r2SCAN+rVV10 run on CHF3 adsorbate on the clean (111) surface of palladium, coverage 0.95 × 10¹⁴ cm⁻², molecular state finished: shortest nonbonded distance from adsorbate H to surface Pd = 2.58 Å, largest change in C-H bond length on adsorption = 0.007 Å, largest change in C-F bond length on adsorption = -0.007 Å